Ga3 Rh1 Sc3 Si2 (space group P6̄2m)
functional: DFT-r2SCAN
C11: 202 GPa
C12: 63.6 GPa
C13: 78.6 GPa
C33: 212 GPa
C44: 97.8 GPa